Calculated properties

ωB97M-V//r2SCAN+rVV10 with a CCSD(T) cluster correction predicts that the reaction Si-H* + SiMe3(OMe) → Si-SiMe3* + MeOH (ligand exchange on a hydrogen-ended surface) on Si(100)-(2×1), with one H on each dimer atom (1.18 nm² cell) (remark: not checked against measurements) has an adsorption energy before reaction (negative if bound) of -0.42 eV, a reaction energy (from the separated reactants to the separated products) of 0.60 eV, a reaction energy (from the separated reactants to the adsorbed products, before desorption) of 0.31 eV and a desorption energy of the gaseous product of 0.29 eV.

RPBE//r2SCAN+rVV10 gives the etch step Cl2(g) → Cl (on 1 Al and 1 N) + Cl (on 1 Al) (Cl2 breaking its Cl-Cl bond) on clean AlN(101̄0) (in-plane supercell area: 0.93 nm2) (remark: not checked against measurements) an adsorption energy before reaction (negative if bound) of -0.78 eV and a reaction energy (from the separated reactants to the product) of -2.27 eV.

rev-vdW-DF2//r2SCAN+rVV10 gives the reaction GeH4(g) → GeH3* + H* (dissociative adsorption; GeH3 goes to the Ga atom and H to the N atom) at two bonded surface atoms (bare Ga and bare N) on bare (112̄0) face of GaN (computational cell spanning 1.14 nm^2) (remark: not checked against measurements) an adsorption energy before reaction (negative if bound) of -0.44 eV and a reaction energy (from the separated reactants to the product) of -1.56 eV.

r2SCAN+rVV10 predicts that the etch step (*O)SiF3 + HF(g) → *OH + SiF4(g) (HF breaking the last Si-O back bond, with a neighbouring group of the surface as the proton's relay; once the site has reacted with 1 HF) on SiO₂(0001) (α-quartz) with a surface hydroxyl density of 9.7 nm⁻² in the form of geminal silanols (in-plane supercell area: 1.44 nm2) (remark: not checked against measurements) has an adsorption energy before reaction (negative if bound) of -0.61 eV, a reaction energy (from the separated reactants to the separated products) of -0.22 eV, a reaction energy (from the separated reactants to the adsorbed products, before desorption) of -0.66 eV and a desorption energy of the gaseous product of 0.45 eV.